Calculated properties

## Na1 O6 Te1 V1 [Ima2, #46]
r2SCAN results
volumetric mass density: 3.95 g cm⁻³
energy relative to competing phases: 36 meV/atom
cohesive energy E_c: 4.56 eV atom⁻¹

## K1 Mo1 O2 [R-3m, #166]
r2SCAN+U results
ΔE_f: -1.9 eV atom⁻¹

## LiNiNbO4 [C2/m]
r2SCAN+U results
net magnetic moment μ: 0.0 μB/atom

## BaSrB4C4 [I422]
r2SCAN results
ΔE_f: -0.3 eV atom⁻¹